[r2SCAN+SOC] Pt, (111) biaxial strain, ε = +2.25%: ρλ figure of merit for basal-plane transport = 4.972 10⁻¹⁶ Ω m², bulk resistivity × MFP, c direction = 3.779 10⁻¹⁶ Ω m², E_strained − E_unstrained = 13.07 meV atom⁻¹, avg. in-plane stress (+ = tension) = 6.018 GPa
[DFT-PBEsol] LaAuSi in #119: ρλ figure of merit for basal-plane transport = 17.14 10⁻¹⁶ Ω m², Poisson's ratio from the Hill-averaged bulk and shear moduli = 0.350, polycrystalline longitudinal sound velocity = 4.015 km s⁻¹, transverse sound velocity vt of the polycrystalline aggregate = 1.928 km s⁻¹, θD from elastic constants = 227.9 K
[DFT-r2SCAN] Nb2VAu in #123: ρλ figure of merit for basal-plane transport = 9.489 10⁻¹⁶ Ω m², bulk resistivity × MFP, c direction = 8.427 10⁻¹⁶ Ω m²
[DFT-r2SCAN] B2 RuAl in #221, [111] axis strained by -4.5%, remaining dimensions unchanged: ρλ figure of merit for basal-plane transport = 5.495 10⁻¹⁶ Ω m², bulk resistivity × MFP, c direction = 5.446 10⁻¹⁶ Ω m², E_strained − E_unstrained = 39.02 meV atom⁻¹, uniaxial stress (+ tensile, − compressive) = -22.60 GPa